Simulation summary

At the DFT (r2SCAN) level, Mn$_2$GaCrS$_4$ (P2$_1$/m, monoclinic) (remark: the magnetic order is undecided) shows a largest local moment of 4.02 μ_B, a saturation magnetisation μ_0M_s of 0.00 T and a min(E$_{non}$-FM) − E$_{FM}$ of -106.6 meV per magnetic atom.

According to DFT (LDA), Ni$_6$GeP$_2$ (P-62c, hexagonal) has an average volume per atom of 10.8 Å³ per atom.